First-principles data

- YAu$_2$Tl (space group #225): WC density of states within about 0.2 eV of the Fermi level 0.451 states/eV per atom, mean Fermi velocity 8.460 10⁵ m/s
- AgSbCl$_4$ (space group #2): vdW-DF-C09 density of states within about 0.2 eV of the Fermi level 0.665 states/eV per atom
- LuIn$_3$ (space group #221): PW91 density of states within about 0.2 eV of the Fermi level 0.408 states/eV per atom
- IrSi (space group #221): PW91 density of states within about 0.2 eV of the Fermi level 1.143 states/eV per atom, mean Fermi velocity 3.437 10⁵ m/s
- B2 CoAl: PBEsol density of states within about 0.2 eV of the Fermi level 0.452 states/eV per atom, mean Fermi velocity 3.039 10⁵ m/s
- Ru$_3$Co (space group #25): WC density of states within about 0.2 eV of the Fermi level 1.036 states/eV per atom, mean Fermi velocity 3.800 10⁵ m/s, spin polarisation near the Fermi level 1.32 %, largest spin moment on one atom 0.482 μB
- CoCuGa$_2$ (space group #31): PBEsol density of states within about 0.2 eV of the Fermi level 0.524 states/eV per atom
- Cu$_3$PS$_4$ (space group #6), +0.8% biaxial strain in the (001) plane: r2SCAN density of states within about 0.2 eV of the Fermi level 0.395 states/eV per atom, energy relative to the unstrained cell 0.973 meV/atom, mean in-plane stress, positive in tension 1.236 GPa
- AgCu$_4$ (space group #12), +2% biaxial strain in the (100) plane, other dimensions held: PBEsol density of states within about 0.2 eV of the Fermi level 0.304 states/eV per atom, energy relative to the unstrained cell 9.317 meV/atom, mean in-plane stress, positive in tension 6.020 GPa
- LaOs$_3$Si$_2$ (space group #191), -1% uniaxial strain along [11-20]: PBEsol (remark: doubtful) density of states within about 0.2 eV of the Fermi level 0.878 states/eV per atom, energy relative to the unstrained cell 0.612 meV/atom
- Pt$_2$Ni$_2$GeSi$_3$ (space group #6): PBE density of states within about 0.2 eV of the Fermi level 0.316 states/eV per atom
- rutile NbO$_2$ (space group #136), at 2 GPa: PBEsol density of states within about 0.2 eV of the Fermi level 0.490 states/eV per atom
- SrFeCO$_2$ (space group #123), -0.75% uniaxial strain along [001]: RPBE density of states within about 0.2 eV of the Fermi level 0.334 states/eV per atom, spin polarisation near the Fermi level -1.40 %, largest spin moment on one atom 2.222 μB, energy relative to the unstrained cell 0.759 meV/atom, uniaxial stress, positive in tension -2.330 GPa
- epsilon-Cu3Sn (space group Pmmn), -1.2% biaxial strain in the (001) plane: PBE density of states within about 0.2 eV of the Fermi level 0.264 states/eV per atom
- Ni$_2$B (space group #140), -1% biaxial strain in the (110) plane: LDA density of states within about 0.2 eV of the Fermi level 0.623 states/eV per atom
- AlNbO2Se2 (space group Cmmm): PW91 density of states within about 0.2 eV of the Fermi level 0.394 states/eV per atom